## La5AgSe8 in I-4
HSE results
computed maximum gap around the Fermi energy: 2.162 eV
computed gap between the highest occupied and lowest unoccupied levels: 2.162 eV

## Ag2SiTe3 in Cc
MGGAC results
computed maximum gap around the Fermi energy: 1.155 eV
computed gap between the highest occupied and lowest unoccupied levels: 1.155 eV